First-principles data

CdCu [P-6m2]; r2SCAN (remark: doubtful); avg. NN distance r$_{NN}$: 2.763 Å; average of the 12 shortest interatomic distances from the Cd site: 2.840 Å
YCr$_2$GeSi [I4mm]; r2SCAN (remark: not the ground state); density of states within about 0.2 eV of the Fermi energy: 0.428 states/eV per atom; spin polarization near the Fermi level: -4.97 %; largest local magnetic moment (spin contribution): 3.230 Bohr magnetons
Sc$_2$S$_2$Te [Immm]; r2SCAN; distance from S to its farthest first-shell neighbor: 2.574 Å
Ag-Li compound Ag$_9$Li [P4/mmm]; PET-OMat-S (machine-learned potential); enthalpy of formation: -0.04 eV per atom